{"compound": "hexagonal scandium titanium nitride (ScTiN)", "space_group": "P-6m2", "system": "on the lattice of ScZrN", "method": "TPSS", "remark": "doubtful: the average over energy may be far from the value at the Fermi level itself, and can even change the other way", "density of states within about 0.2 eV of the Fermi level [states/eV per atom]": 0.651}
{"compound": "Mg3ZnO4", "space_group": "Pm-3m", "system": "+1% biaxial strain in the (001) plane", "method": "revTPSS", "energy relative to the unstrained cell [meV/atom]": 1.265, "mean in-plane stress, positive in tension [GPa]": 3.004}
{"compound": "zinc-blende cadmium(II) telluride", "space_group": "F-43m", "system": "+4.5% uniaxial strain along [110]", "method": "PBEsol+D3(BJ)", "theoretical smallest direct gap [eV]": 0.612, "experiment": "unstrained CdTe (zincblende, F-43m): band gap = 1.4 eV"}
{"compound": "ZrS", "space_group": "P-62m", "method": "r2SCAN", "remark": "without LO-TO splitting", "top optical phonon [cm-1]": 376}
{"compound": "orthorhombic intermetallic Hf₂PtAl₃", "space_group": "Cmmm", "system": "on the lattice of Ti2PtAl3", "method": "r2SCAN", "lowest optical phonon at the zone centre (negative if imaginary) [cm⁻¹]": 116.1}
{"compound": "reidite-type hafnium(IV) silicate", "system": "+1.2% biaxial strain in the (110) plane", "method": "r2SCAN", "lowest optical phonon at the zone centre (negative if imaginary) [cm⁻¹]": 142.6, "mean electronic relative permittivity": 4.028, "long-wavelength refractive index (mean over directions)": 2.007, "experiment": "unstrained HfSiO4 (phase not stated): electronic permittivity = 3.8"}
{"compound": "trigonal Ga₂Al₂N₃As", "space_group": "P3m1", "system": "at 20 GPa", "method": "MN15-L", "density of states within about 0.2 eV of the Fermi level [states/eV per atom]": 0.177}
{"compound": "tetragonal cesium rubidium selenide (CsRbSe)", "space_group": "P4₂/mmc", "method": "r2SCAN", "hole mass (harmonic mean over directions) [m_e]": 2.090, "shear modulus (Hill average) [GPa]": 5.32, "Young's modulus (Hill average) [GPa]": 14.17, "elastic constant C11 [GPa]": 21.28, "elastic constant C12 [GPa]": 11.61}
{"compound": "orthorhombic Al₄PNSb₂", "space_group": "Amm2", "method": "PET-OMat-S (machine-learned potential)", "bulk modulus [GPa]": 67}
{"compound": "orthorhombic IrPtGeSi", "space_group": "Pmn2₁", "method": "r²SCAN+rVV10", "energy of formation [eV/atom]": -0.60}
{"compound": "rhombohedral titanium molybdenum sulfide (TiMoS₄)", "space_group": "R3m", "method": "HSE06+D3(BJ)", "theoretical band gap [eV]": 0.00}
{"compound": "monoclinic Pb₄Se₅S₃", "space_group": "Cm", "method": "PBEsol", "theoretical band gap [eV]": 0.00}
{"compound": "rhombohedral SiB", "space_group": "R3m", "method": "PBEsol", "density of states within about 0.2 eV of the Fermi level [states/eV per atom]": 0.237, "mean Fermi velocity [10⁵ m/s]": 12.47, "Drude plasma energy (mean over directions) [eV]": 10.41, "Drude plasma energy (in the basal plane) [eV]": 10.41, "Drude plasma energy (along c) [eV]": 10.42, "resistivity times mean free path, ρλ (mean over directions) [10⁻¹⁶ Ω m²]": 6.218}
{"compound": "tetragonal gadolinium tin nitride (GdSnN)", "space_group": "P4/nmm", "method": "PBEsol+SOC", "density of states within about 0.2 eV of the Fermi level [states/eV per atom]": 0.477, "largest spin moment on one atom [μB]": 6.657, "largest orbital moment on one atom, in size [μB]": 0.012}
{"compound": "trigonal Ba₃S₂Te", "space_group": "P-3m1", "method": "PET-OMAD-S (machine-learned potential)", "shear modulus (Hill average) [GPa]": 21.83, "Young's modulus (Hill average) [GPa]": 55.22, "elastic constant C11 [GPa]": 66.01, "elastic constant C12 [GPa]": 22.86, "elastic constant C13 [GPa]": 29.10, "elastic constant C33 [GPa]": 58.22}
{"compound": "Ni4ZnSb", "space_group": "C2/m", "method": "HSE06", "volume [Å³/atom]": 12.4}
{"compound": "rhombohedral lithium lutetium telluride (LiLuTe₂)", "space_group": "R-3m", "method": "r2SCAN", "mean electron mass [m_e]": 0.39}
{"compound": "orthorhombic intermetallic HfAgZn₂", "space_group": "Immm", "method": "PBEsol", "density of states within about 0.4 eV of the Fermi level [states/eV per atom]": 0.405}
{"compound": "monoclinic Fr₆H₂BrCl₃", "space_group": "Cm", "system": "+3% biaxial strain in the (100) plane, other dimensions held", "method": "PBEsol", "energy relative to the unstrained cell [meV/atom]": 5.172, "mean in-plane stress, positive in tension [GPa]": 0.639}
{"compound": "tetragonal intermetallic Nb₃Zn₂", "space_group": "I4/mmm", "system": "on the lattice of Nb3Au2", "method": "PBEsol", "theoretical band gap [eV]": 0.00}
{"compound": "tetragonal intermetallic HfZr₃Cu₂", "space_group": "P4mm", "method": "PET-OMat-S (machine-learned potential)", "remark": "without LO-TO splitting", "top optical phonon [cm-1]": 203}
{"compound": "orthorhombic Be₂CdSe₂Te", "space_group": "Cmc2₁", "method": "r²SCAN-L", "energy of formation [eV/atom]": -0.68}
{"compound": "tetragonal In₄GaP₄As", "space_group": "I-4m2", "system": "at 1 GPa", "method": "GFN1-xTB (tight binding)", "remark": "without LO-TO splitting", "top optical phonon [cm-1]": 370}
{"compound": "triclinic CsSeO₄", "space_group": "P-1", "method": "HISS", "mean electron mass [m_e]": 0.84}